[HSE06@PBE] monoclinic InAlGa2P4 (space group Cm), (010) facet, 9.9 Å slab: calculated band gap = 2.19 eV
[HSE06@PBE] rhombohedral LaAgF4 (space group R-3m), (11-20) facet, 4.1 Å slab: calculated band gap = 5.46 eV
[rSCAN] θ-CuGa2, (001) facet, 5.8 Å slab: calculated band gap = 0.00 eV
[rev-vdW-DF2] Janus PtSSe (space group P3m1), 2D sheet, number of layers: 5: calculated band gap = 0.00 eV
[r2SCAN+D3(BJ)] monoclinic Bi3SbS2TeSe3 (space group Cm), 2D sheet, 1 layer thick: calculated band gap = 1.11 eV
[PBEsol] orthorhombic MgCd2S3 (space group Imm2), (010) facet, 6.1 Å slab: calculated band gap = 2.23 eV
[HSE06] marcasite-type OsP2, (010) facet, 11.8 Å slab: calculated band gap = 1.26 eV [experiment: bulk OsP2 (Pnnm): optical gap 1.2 eV (ceramic, 298 K, approximate, sintered sample, diffuse reflectance)]
[vdW-DF-cx] rhombohedral InAlO3 (space group R3c), (11-20) facet, 10.3 Å slab: calculated band gap = 1.85 eV